Ba3ZnO4 (space group R-3c, no. 167), evaluated at temperature T = 300 K / r2SCAN / median MFP of heat-carrying phonons: 13 nm / thermal-conductivity-weighted median phonon group velocity: 2.2 km s⁻¹ / thermal-conductivity-weighted median phonon lifetime: 5.7 ps
Ba2P7I (space group P2_1/m, no. 11), evaluated at temperature T = 600 K / r2SCAN+rVV10 / lattice thermal conductivity (kL): 0.73 W/m·K / kL (no isotope scattering): 0.73 W/m·K / phonon thermal conductivity κph in grains of size 100 nm: 0.64 W/m·K / thermal diffusivity of the lattice: 0.48 mm²/s / constant-volume volumetric heat capacity ρc_v: 1.51 MJ/(m³ K) / heat-capacity-weighted anharmonic phonon linewidth as a percentage of frequency: 4.5
Ta2AlC MAX phase / r2SCAN / averaged Ta self-IFC: 306 N/m / averaged Al self-IFC: 119 N/m / averaged C self-IFC: 300 N/m
Na5GdMo4O16 (space group I4_1/a, no. 88), evaluated at temperature T = 300 K / r2SCAN / a-axis lattice thermal conductivity: 1.4 W/m·K / lattice thermal conductivity along [010]: 1.4 W/m·K / κL along c: 1.3 W/m·K
RbMnZrF7 (space group Cmcm, no. 63) / r2SCAN+U and HSE06 (remark: has imaginary modes) / high-frequency dielectric constant ε∞: 2.20 / ionic dielectric constant ε_ion: 6.14 / refractive index: 1.48 / optical birefringence: 0.011 / sub-gap reflectivity R: 0.038 / electronic polarizability: 10.4 Å³ per formula unit
SnSe2 (space group R-3m) / r2SCAN+rVV10 and r2SCAN / frequency of the strongest IR mode: 148 1/cm / IIR of the strongest band: 710 km/mol / total integrated IR intensity: 748 km/mol / frequency of the highest polar LO mode: 260 1/cm
BaH2 (space group P6_3/mmc, no. 194), hole carriers / r2SCAN with spin–orbit coupling / thermopower S with 1e+18 carriers/cm³ at room temperature: 448 μV K⁻¹ / thermopower S with 1e+19 carriers/cm³ at room temperature: 253 μV K⁻¹ / thermopower S with 1e+20 carriers/cm³ at room temperature: 84 μV K⁻¹ / thermopower S with 1e+21 carriers/cm³ at room temperature: 27 μV K⁻¹
sulvanite Cu3VS4 / r2SCAN (remark: signs depend on the cell's orientation) / piezoelectric strain tensor component d14: -4.6 pC/N
YbMg2Sb2 (space group P-3m1, no. 164) / r2SCAN with spin–orbit coupling (remark: The undoped crystal's own electrons and holes change the coefficient by 10 μV/K or more up to 10²¹ per cm³ at 300 K, up to 10²¹ at 600 K and up to 10²¹ at 900 K, and the second set's often at heavier doping and lower temperature too. Those values, of which some even have their sign reversed, hang on the overlap, and on giving electrons and holes the same relaxation time. r2SCAN can close a real gap. HSE06 gives these bands a gap of 0.65 eV; The holes are so heavy that they may hop rather than move in bands, which the calculation assumes) / Seebeck coefficient S (undoped, DOS scattering, 300 K): -67 μV K⁻¹ / Seebeck coefficient S (undoped, DOS scattering, 600 K): -52 μV K⁻¹ / Seebeck coefficient S (undoped, DOS scattering, 900 K): -54 μV K⁻¹
ordered Mg0.25Cd0.75Te (space group Amm2, no. 38) / r2SCAN+rVV10 / mean vibrational wavenumber of the Mg sublattice: 227 1/cm / mean vibrational wavenumber of the Cd sublattice: 95 1/cm / mean vibrational wavenumber of the Te sublattice: 104 1/cm
La3ScO6 (space group R-3) / r2SCAN / mean vibrational wavenumber of the La sublattice: 143 1/cm / mean vibrational wavenumber of the Sc sublattice: 264 1/cm / mean vibrational wavenumber of the O sublattice: 348 1/cm
Zr2Pt2AlSb (space group I-42d) / r2SCAN / one-dimensional rms displacement of Zr atoms at 0 K: 0.033 Å / one-dimensional rms displacement of Pt atoms at 0 K: 0.029 Å / one-dimensional rms displacement of Al atoms at 0 K: 0.050 Å / one-dimensional rms displacement of Sb atoms at 0 K: 0.033 Å
BaSrLaBiO6 (space group P-1) / r2SCAN / frequency of the strongest IR mode: 510 1/cm / IIR of the strongest band: 981 km/mol / total integrated IR intensity: 8257 km/mol / frequency of the highest polar LO mode: 617 1/cm
Co(SO4)F (space group P-1, no. 2), evaluated at temperature T = 600 K / r2SCAN+U / a-axis lattice thermal conductivity: 1.6 W/m·K / lattice thermal conductivity along [010]: 1.7 W/m·K / κL along c: 2.0 W/m·K
PbAs2O6 (space group P-31m, no. 162), electron carriers / r2SCAN with spin–orbit coupling / thermopower S with 1e+18 carriers/cm³ at 900 K: -513 μV K⁻¹ / thermopower S with 1e+19 carriers/cm³ at 900 K: -318 μV K⁻¹ / thermopower S with 1e+20 carriers/cm³ at 900 K: -142 μV K⁻¹
Sr4P2Te (space group Fd-3m, no. 227) / r2SCAN and r2SCAN+rVV10 / frequency of the highest polar LO mode: 274 1/cm